Calculations on ScZrNiCu [#38] with r2SCAN meta-GGA yield an electrons per atom (filled shells, Cu 3d) of 9.6 and a band centre from the Fermi level (filled shells, Cu 3d) of -3.71 eV.
With r2SCAN meta-GGA, we obtain for BaPd5Ge2 [Immm] (remark: metallic, and in good metals electrons carry most of the heat) a bulk over shear modulus of 2.52, a longitudinal sound speed of 4.03 km/s, a transverse sound speed of 2.05 km/s, a mean sound speed of 2.30 km/s, a Debye temperature of 258 K and a minimum lattice thermal conductivity of 0.64 W/(m K).